Simulation summary

[hybrid DFT (HSE06)] monoclinic ZrO2 [P2_1/c], complex formed by an Y atom occupying a Zr lattice site and a La atom occupying a Zr lattice site (YZr–LaZr), most stable geometry for each charge state (remark: not checked against measurements): lowest eigenvalue of the elastic dipole tensor in charge state 0 (positive for lattice expansion) = 20.6 eV, P2 (q = 0), elastic dipole tensor eigenvalue with P1 ≤ P2 ≤ P3 (positive for expansion) = 26.2 eV, elastic dipole tensor, max. principal value (q = 0, > 0 for expansion) = 33.2 eV
[hybrid DFT (HSE06)] α-quartz SiO2 [P3221], Mg on Si's site next to S on O's site, in its lowest form at each charge (remark: the supercell may bias an open shell's anisotropy; not checked against measurements): algebraically smallest eigenvalue of Pij, the elastic dipole tensor, in the -1 charge state with EF at the valence-band edge (positive if the crystal expands) = 1.0 eV, intermediate principal value of the elastic dipole tensor (positive = expansive) for charge state -1, Fermi level at the VBM = 2.6 eV, largest elastic dipole eigenvalue at charge -1, Fermi energy at the valence-band maximum (positive if the lattice expands) = 12.1 eV
[DFT (r2SCAN)] c-In2O3, complex formed by a Si atom occupying an In lattice site and a Mg atom occupying an In lattice site (SiIn–MgIn), most stable geometry for each charge state (remark: not checked against measurements): lowest eigenvalue of the elastic dipole tensor in charge state 0 (positive for lattice expansion) = -16.8 eV, P2 (q = 0), elastic dipole tensor eigenvalue with P1 ≤ P2 ≤ P3 (positive for expansion) = -13.6 eV, elastic dipole tensor, max. principal value (q = 0, > 0 for expansion) = -9.3 eV
[hybrid DFT (HSE06)] AlN, complex formed by a Ge atom occupying an Al lattice site and a Be atom occupying an Al lattice site (GeAl–BeAl), most stable geometry for each charge state (remark: not checked against measurements): algebraically smallest eigenvalue of Pij, the elastic dipole tensor, in the +1 charge state with EF at the valence-band edge (positive if the crystal expands) = -7.0 eV, intermediate principal value of the elastic dipole tensor (positive = expansive) for charge state +1, Fermi level at the VBM = -6.4 eV, largest elastic dipole eigenvalue at charge +1, Fermi energy at the valence-band maximum (positive if the lattice expands) = 6.2 eV
[hybrid DFT (HSE06)] 4H-SiC [P63mc], Be on Si's site next to P on C's site, in its lowest form at each charge (remark: not checked against measurements): lowest eigenvalue of the elastic dipole tensor in charge state 0 (positive for lattice expansion) = 4.8 eV, P2 (q = 0), elastic dipole tensor eigenvalue with P1 ≤ P2 ≤ P3 (positive for expansion) = 14.1 eV, elastic dipole tensor, max. principal value (q = 0, > 0 for expansion) = 14.7 eV
[hybrid DFT (HSE06)] ordered Hf0.5Zr0.5O2 [Pc], complex formed by a Sr atom occupying a Hf lattice site and a Sc atom occupying a Hf lattice site (SrHf–ScHf), ordered alloy, ground-state structure in each charge state (remark: not checked against measurements): algebraically smallest eigenvalue of Pij, the elastic dipole tensor, in the -1 charge state with EF at the valence-band edge (positive if the crystal expands) = 13.1 eV, intermediate principal value of the elastic dipole tensor (positive = expansive) for charge state -1, Fermi level at the VBM = 19.1 eV, largest elastic dipole eigenvalue at charge -1, Fermi energy at the valence-band maximum (positive if the lattice expands) = 24.5 eV
[hybrid DFT (HSE06)] bixbyite Y2O3, complex formed by a Si atom occupying an Y lattice site and a N atom occupying an O lattice site (SiY–NO), most stable geometry for each charge state (remark: not checked against measurements): algebraically smallest eigenvalue of Pij, the elastic dipole tensor, in the -2 charge state with EF at the valence-band edge (positive if the crystal expands) = -3.4 eV, intermediate principal value of the elastic dipole tensor (positive = expansive) for charge state -2, Fermi level at the VBM = -1.0 eV, largest elastic dipole eigenvalue at charge -2, Fermi energy at the valence-band maximum (positive if the lattice expands) = 12.6 eV
[HSEsol] monoclinic HfO2, complex formed by interstitial H and an In atom occupying a Hf lattice site (H_i–In_Hf), most stable geometry for each charge state (remark: the pair may not be bound; not checked against measurements): algebraically smallest eigenvalue of Pij, the elastic dipole tensor, in the -2 charge state with EF at the valence-band edge (positive if the crystal expands) = 3.1 eV, intermediate principal value of the elastic dipole tensor (positive = expansive) for charge state -2, Fermi level at the VBM = 9.2 eV, largest elastic dipole eigenvalue at charge -2, Fermi energy at the valence-band maximum (positive if the lattice expands) = 19.6 eV
[DD-r²SCAN] alpha-Al2O3 [R-3c], Ca on Al's site next to Zn on Al's site, in its lowest form at each charge (remark: not checked against measurements): lowest eigenvalue of the elastic dipole tensor in charge state 0 (positive for lattice expansion) = 25.8 eV, P2 (q = 0), elastic dipole tensor eigenvalue with P1 ≤ P2 ≤ P3 (positive for expansion) = 28.3 eV, elastic dipole tensor, max. principal value (q = 0, > 0 for expansion) = 38.9 eV
[DFT (r2SCAN)] beta-Ga2O3 [C2/m], Fe on Ga's site next to Zr on Ga's site, in its lowest form at each charge (remark: the supercell may bias an open shell's anisotropy; not checked against measurements): algebraically smallest eigenvalue of Pij, the elastic dipole tensor, in the +1 charge state with EF at the valence-band edge (positive if the crystal expands) = 10.3 eV, intermediate principal value of the elastic dipole tensor (positive = expansive) for charge state +1, Fermi level at the VBM = 11.8 eV, largest elastic dipole eigenvalue at charge +1, Fermi energy at the valence-band maximum (positive if the lattice expands) = 12.8 eV